Simulation summary

crystal, space group, case, theory, remark, result
AlMo3, Immm, -, MACE-MPA-0 (machine-learned potential), -, bulk modulus 240 GPa
Cd4Sn3S7, Imm2, -, GAM, -, density of states within about 0.4 eV of the Fermi level 0.080 states/eV per atom
triclinic C12H24P2Te2, "P-1, no. 2", -, r²SCAN+D3(BJ), "doubtful: the cells may differ in a second way, such as a distortion that only some of them made, so their differences needn't come from the stated change", volume 10.0 Å³ per atom
SnCdSeTe, P63mc, -, r²SCAN+rVV10, -, calculated band gap 0.56 eV
tetragonal TaAlPb2O6, "P4/mmm, no. 123", -, r2SCAN, -, hole mass (harmonic mean over directions) 0.507 m_e; median energy of the optical transitions 6.618 eV
PtSSe, P3m1, +0.5% uniaxial strain along [11-20], rev-vdW-DF2, -, calculated band gap 0.00 eV
MnCo7, Fm-3m, +0.5% biaxial strain in the (110) plane, MEAM (force field), -, volume 11.2 Å³ per atom
tetragonal PbInTe2, "P4/mmm, no. 123", -, PBEsol, -, energy of formation -0.30 eV per atom
cubic ordered Sn0.5Si0.5O2, "F-43m, no. 216", -, rigid-ion Morse (force field), -, longitudinal speed of sound in a polycrystal 7.048 km/s; transverse speed of sound in a polycrystal 3.004 km/s; elastic Debye temperature 357.9 K
tetragonal FeSr2O4, "I4/mmm, no. 139", 90-degree spiral spin configuration, HSE06, -, net moment 0.00 μB per atom
monoclinic AlWMo4, "C2/m, no. 12", -, TASK, -, density of states within about 0.2 eV of the Fermi level 0.490 states/eV per atom
rhombohedral Tl2BaSe2O8, "R-3m, no. 166", +5.4% [0001]/[11-20] shear strain, DD-r²SCANH, -, calculated smallest direct gap 6.949 eV